Calculated properties

compound, symmetry, theory, remark, E_f [eV/atom]
SrN₃F, No. 11, r2SCAN meta-GGA, -, -1.40
LiZnGe, No. 216, r²SCAN+SOC, -, 0.12
K₂TlInI₄, No. 10, DFT (PBEsol), -, -1.13
LiCdInSe₃, No. 8, r2SCAN meta-GGA, -, -0.95
MgCu₂SiO₃Se, No. 8, DFT (PBEsol), -, -1.44
RbAsS₂, No. 9, TPSS, doubtful: it includes the strain energy of another functional's geometry, -0.66
Ba₄SSe₃, No. 166, DFT-LDA, -, -2.13
PtAuIn, No. 74, r2SCAN meta-GGA, -, -0.36